First-principles data

[r²SCAN, at 300 K with vibrations] Li3Pd2Be13 (space group P-6m2): equilibrium volume at 300 K (r2SCAN + phonons) = 9.82 Å³ per atom
[r²SCAN+rVV10] Zn2PI (space group Pna21): magnetic moment per atom = 0.00 μ_B/atom